DFT results

r²SCAN run on RbBi2F7 (rubidium bismuth fluoride) in Pmmn, No. 59, window: 50 100 finished: wavenumber of the most intense infrared band in the 50–100 cm⁻¹ region = 76 cm-1, integrated molar absorption coefficient of the strongest IR line from 50 to 100 cm⁻¹ = 23 km/mol per formula unit, integrated infrared intensity per unit volume over the 50–100 cm⁻¹ region = 0.23 km/mol per Å³, fraction of the full-spectrum IR intensity in the strongest line between 50 and 100 cm⁻¹ = 1 %, maximum phonon frequency ω_max at the Gamma point (no NAC) = 439 cm-1
r²SCAN+rVV10 run on ThHfZr2N4 (thorium hafnium zirconium nitride) in R3m, No. 160 finished: atomic volume = 13 A^3/atom